Simulation summary

MgO (magnesium oxide) (No. 225), temperature: 300, grain: 20 / Boltzmann equation in PET-MAD, on a structure that the potential relaxed and DFT didn't / κ_l,avg (grain size 20 nm, 300 K, MLIP-BTE) 20.39 W/mK
ZnGaON (No. 160), temperature: 300, grain: 20 / Boltzmann equation in PET-MAD, on a structure that the potential relaxed and DFT didn't / κ_l,avg (grain size 20 nm, 300 K, MLIP-BTE) 11.81 W/mK
Li2O (Fm-3m), temperature: 300, grain: 20 / Boltzmann equation in PET-OMat, on a structure that the potential relaxed and DFT didn't / κ_l,avg (grain size 20 nm, 300 K, MLIP-BTE) 11.84 W/mK
GaAlP2 (gallium aluminum phosphide) (No. 115), temperature: 300, grain: 20 / Boltzmann equation in PET-MAD, on a structure that the potential relaxed and DFT didn't / κ_l,avg (grain size 20 nm, 300 K, MLIP-BTE) 7.42 W/mK
ZnGa2SnN4 (zinc gallium tin nitride) (No. 82), temperature: 300, grain: 20 / Boltzmann equation in PET-MAD, on a structure that the potential relaxed and DFT didn't / κ_l,avg (grain size 20 nm, 300 K, MLIP-BTE) 8.97 W/mK
GaAl3N4 (gallium aluminum nitride) (No. 156), temperature: 300, grain: 20 / Boltzmann equation in PET-MAD, on a structure that the potential relaxed and DFT didn't / κ_l,avg (grain size 20 nm, 300 K, MLIP-BTE) 20.13 W/mK
Be3TeSe2 (No. 44), temperature: 300, grain: 20 / Boltzmann equation in PET-MAD, on a structure that the potential relaxed and DFT didn't / κ_l,avg (grain size 20 nm, 300 K, MLIP-BTE) 6.79 W/mK
AlSb (aluminum antimonide) (No. 216), temperature: 300, grain: 20 / Boltzmann equation in PET-MAD, on a structure that the potential relaxed and DFT didn't / κ_l,avg (grain size 20 nm, 300 K, MLIP-BTE) 5.14 W/mK
C (No. 227), temperature: 300, grain: 20 / Boltzmann equation in PET-MAD, on a structure that the potential relaxed and DFT didn't / κ_l,avg (grain size 20 nm, 300 K, MLIP-BTE) 78.64 W/mK
BeO (beryllium oxide) (No. 46), temperature: 300, grain: 20 / Boltzmann equation in PET-MAD, on a structure that the potential relaxed and DFT didn't / κ_l,avg (grain size 20 nm, 300 K, MLIP-BTE) 11.55 W/mK
MgAlRhO4 (Imma), temperature: 300, grain: 20 / Boltzmann equation in PET-MAD, on a structure that the potential relaxed and DFT didn't / κ_l,avg (grain size 20 nm, 300 K, MLIP-BTE) 11.26 W/mK
YAlO3 (P63cm), temperature: 300, grain: 20 / Boltzmann equation in PET-MAD, on a structure that the potential relaxed and DFT didn't / κ_l,avg (grain size 20 nm, 300 K, MLIP-BTE) 3.71 W/mK
GeIrS (No. 14), temperature: 300, grain: 20 / Boltzmann equation in PET-MAD, on a structure that the potential relaxed and DFT didn't / κ_l,avg (grain size 20 nm, 300 K, MLIP-BTE) 4.25 W/mK
HfGe2O6 (No. 136), temperature: 300, grain: 20 / Boltzmann equation in PET-MAD, on a structure that the potential relaxed and DFT didn't / κ_l,avg (grain size 20 nm, 300 K, MLIP-BTE) 5.31 W/mK
chalcopyrite BeSnP2, temperature: 300, grain: 20 / Boltzmann equation in PET-MAD, on a structure that the potential relaxed and DFT didn't / κ_l,avg (grain size 20 nm, 300 K, MLIP-BTE) 3.55 W/mK
Zn2AlO2N (No. 36), temperature: 300, grain: 20 / Boltzmann equation in PET-MAD, on a structure that the potential relaxed and DFT didn't / κ_l,avg (grain size 20 nm, 300 K, MLIP-BTE) 4.78 W/mK
ZnAlAsSe (No. 160), temperature: 300, grain: 20 / Boltzmann equation in PET-MAD, on a structure that the potential relaxed and DFT didn't / κ_l,avg (grain size 20 nm, 300 K, MLIP-BTE) 4.37 W/mK
Al2O3 (aluminum oxide) (No. 36), temperature: 300, grain: 20 / Boltzmann equation in PET-MAD, on a structure that the potential relaxed and DFT didn't / κ_l,avg (grain size 20 nm, 300 K, MLIP-BTE) 9.17 W/mK
ZnBe2Se3 (zinc beryllium selenide) (No. 115), temperature: 300, grain: 20 / Boltzmann equation in PET-MAD, on a structure that the potential relaxed and DFT didn't / κ_l,avg (grain size 20 nm, 300 K, MLIP-BTE) 4.99 W/mK
FeAlO4H2 (No. 6), temperature: 300, grain: 20 / Boltzmann equation in PET-OMat, on a structure that the potential relaxed and DFT didn't / κ_l,avg (grain size 20 nm, 300 K, MLIP-BTE) 6.06 W/mK
LiBe2AlS4 (lithium beryllium aluminum sulfide) (No. 82), temperature: 300, grain: 20 / Boltzmann equation in PET-MAD, on a structure that the potential relaxed and DFT didn't / κ_l,avg (grain size 20 nm, 300 K, MLIP-BTE) 7.26 W/mK
LiBO2 (P-4m2), temperature: 300, grain: 20 / Boltzmann equation in PET-MAD, on a structure that the potential relaxed and DFT didn't / κ_l,avg (grain size 20 nm, 300 K, MLIP-BTE) 31.53 W/mK
MgNiO2 (magnesium nickel oxide) (No. 123), temperature: 300, grain: 20 / Boltzmann equation in PET-OMat, on a structure that the potential relaxed and DFT didn't / κ_l,avg (grain size 20 nm, 300 K, MLIP-BTE) 9.17 W/mK
AlBO3 (P6322), temperature: 300, grain: 20 / Boltzmann equation in PET-MAD, on a structure that the potential relaxed and DFT didn't / κ_l,avg (grain size 20 nm, 300 K, MLIP-BTE) 11.35 W/mK